A 2D slab of TiSnS₄ (biaxial in-plane strain ε = +1.2%) was studied in WC, where its density of states within about 0.2 eV of the Fermi energy equals 0.131 states/eV per atom, its E(ε) − E(0) equals 2.071 meV/atom and its average in-plane stress σ2D (+ tensile, − compressive) equals 0.977 N/m.